Computed values

* single Rh interstitial in amorphous SiOₓ, x = 1.5, charge -1, Fermi level at mid-gap, mean over cells' lowest sites: r²SCAN (remark: not checked against measurements; the glass is a bond-switching model) solution energy with bulk rhodium as the reference state 1.39 eV, solution energy referenced to the isolated Rh atom -4.01 eV
* hydroxylated α-cristobalite SiO<sub>2</sub>(101) (single silanols, 4.9 OH/nm²), reaction O-SiH2Me* + H2O → O-SiHMe(OH)* + H2 (co-reactant's ligand exchange; following O-H* + SiH3Me → O-SiH2Me* + H2; the grafted Si is bonded to one O of the surface), 1.63 nm² cell: r2SCAN+rVV10 energy of the slab's highest occupied state with respect to vacuum prior to reaction -7.92 eV, lowest unoccupied orbital energy of the unreacted slab on the vacuum scale -1.47 eV, out-of-plane dipole moment change per cell from the starting surface to the transition state (outward positive) 0.08 e Å
* Cu (space group Fm-3m, No. 225), solute element Pb at the (111)-oriented free surface, unreconstructed, with the A step (close-packed, with a square microfacet), on the vicinal (557) surface with terraces 12.4 Å wide, one Pb per 7.6 Å of step, with Pb in place of a step-edge Cu atom: PBEsol (remark: converged only to about 0.04 eV) work-function shift Δφ with respect to the clean surface -0.07 eV
* amorphous In-Ga-Zn oxide (In:Ga:Zn = 3:2:1), nearest metal to an H on metal at an O vacancy holding one H (charge -1; with two electrons trapped on metals): r²SCAN (remark: such values missed their lab check; a learned potential made the glass; most sites may ionize in a larger cell; some sites include a lasting rearrangement of the glass; most sites are probably less stable than at charge +1) average magnitude of C_Q(⁶⁷Zn) over 4 such Zn sites 16.9 MHz, smallest absolute ⁶⁷Zn quadrupole coupling constant C_Q among 4 sites occupied by Zn 7.8 MHz, greatest magnitude of C_Q = e²qQ/h for ⁶⁷Zn among 4 sites where the species is Zn 29.5 MHz, 1σ variation over 4 Zn sites in the unsigned ⁶⁷Zn NMR quadrupolar coupling C_Q 9.3 MHz, average absolute value of e²qQ/h (C_Q) for ⁷¹Ga at 15 such sites occupied by gallium 21.6 MHz, lowest gallium-71 quadrupolar coupling magnitude C_Q across 15 sites where the atom is gallium 10.2 MHz
* non-crystalline In-Zn oxide of metal composition In:Zn = 5:1, In atom (bonded to 6 O and 1 H; to 6 O without the defect; 2.24 Å from the defect) at interstitial H (charge -1; as H on metal; nearest metals In at 1.8 Å, In at 2.2 Å, In at 2.8 Å, In at 3.0 Å and In at 3.3 Å): r²SCAN (remark: such values missed their lab check, which had only other elements; a learned potential made the glass; the structure isn't a minimum in HSE06; usually not the lowest form at this charge) ¹¹⁵In quadrupolar coupling constant C_Q -263 MHz, η (EFG) 0.83
* Au at the Σ5 (001) twist grain boundary in bcc Mo, one solute atom per 0.99 nm²: RPBE (remark: only its sign in r2SCAN was checked against measurements) change in Griffith work of interfacial separation per solute atom (Rice-Wang, negative if embrittling), solute kept at the site where cleavage finds it -1.41 eV
* non-crystalline Ga-Zn oxide of metal composition Ga:Zn = 2:1, Ga atom (with a share of the trapped electrons; neighbours O at 1.88 and 1.90 Å; H at 1.79 Å; nearest metal Zn at 2.32 Å; 1.4 Å from the defect) at an O vacancy holding one H (charge -1; as H on metal; the missing O was bonded to 2 Ga and 1 Zn; nearest metals Ga at 1.4 Å, Zn at 1.8 Å, Ga at 2.2 Å, Ga at 3.1 Å and Ga at 3.2 Å): LAK on r2SCAN geometries (remark: such values missed their lab check; a learned potential made the glass; metals trap two of the electrons) ⁷¹Ga QCC (C_Q) -35.9 MHz, η (EFG) 0.70
* the fourth transition state in the aqueous cleavage of the Si-N bond of Si(NHSiH3)(NH2)2-NH2 (a cluster model of silicon nitride) by HF with H3PO4, 3 further explicit waters, etchant at 1 mol/L, its parts already together, associative path; at this point: Si-O breaks and H transfer: B3LYP-D4/C-PCM Si–N_LG distance (LG: leaving group) 1.930 Å, imaginary frequency magnitude 86 1/cm